DFT results

Q: What does harmonic transition-state theory on RPBE//rev-vdW-DF2 give for the decomposition of surface-bound Al(CH3)Br to surface-bound AlBr and CH3 on aluminum-terminated Al3Ta(110) (remark: the saddle has no imaginary mode on a rigid slab)?
A: The log10(kf/s⁻¹) at 200 °C is 6.1, the log10(kf/s⁻¹) at 300 °C is 7.2 and the log10(kf/s⁻¹) at 400 °C is 8.0.

Q: What does r2SCAN give for an In atom (bonded to 5 O; 2.74 Å from the defect) at interstitial H (charge +1; as a hydroxyl; nearest metals Ga at 2.5 Å, In at 2.7 Å, Ga at 2.8 Å, Zn at 2.8 Å and In at 2.9 Å) in non-crystalline In–Ga–Zn oxide with [In]:[Ga]:[Zn] = 2:2:1 (remark: not checked against measurements; a learned potential made the glass; without the cell's charged background, about 0.2 eV higher per unit of positive charge; with the core hole its sign may differ)?
A: The initial-state indium 1s core-electron binding energy minus its mean value in the film without defects is 0.04 eV and the initial-state In 1s core-level binding energy shift relative to the same atom in the defect-free structure is -0.15 eV.

Q: What does HSE06 ΔSCF give for an O atom (bonded to 2 Si at 1.62 to 1.66 Å with an angle of 156°; 2.5 Å from the defect's centre; 0.3 Å into the amorphous SiO2 from the interface) at an O vacancy (charge 0; 0.5 Å into the amorphous SiO2 from the interface) in a stack of SiO2/Si(001) stack (remark: atoms' shifts narrowly missed their lab check; one small model of the interface)?
A: The defect-induced shift in the O 1s binding energy of the same atom is -0.23 eV.

Task: estimate the PBEsol ΔSCF on r2SCAN+rVV10 geometries result for a surface O atom (bonded to 3 La, and to Si of the adsorbate; 0.5 Å above the adsorbate-free surface's top heavy atom) beside the adsorbed product of the step SiMe3(NMe2) → SiMe3* + NMe2* on bare hexagonal La2O3(0001) surface (coverage = 0.83/nm2) (remark: its lab check passed, but had no case like this; the product may have lower forms; a little less sure, as it converged slowly).
Answer: BE(O 1s) relative to E_vac of the surface prior to adsorption (single-line experimental calibration) 535.24 eV